First-principles data

Crystal	Symmetry	Theory	Remark	Result
Tl2HgGeSe4	I-42m, tetragonal	r2SCAN+rVV10	-	atomic volume 27.0 Å³/atom
antiperovskite Ce3AlN	Pm-3m, cubic	r2SCAN	the magnetic order is undecided	largest atomic magnetic moment 0.77 Bohr magnetons; μ_0M_s 0.26 T; unsigned degree of spin polarisation at EF 58 %; energy of the lowest non-ferromagnetic order relative to the ferromagnetic state 0.0 meV per magnetic atom
KCdAs	P63/mmc, hexagonal	r2SCAN+rVV10	-	atomic volume 28.9 Å³/atom
L21 ScAu2Al	-	r2SCAN	-	enthalpy of formation -0.73 eV/atom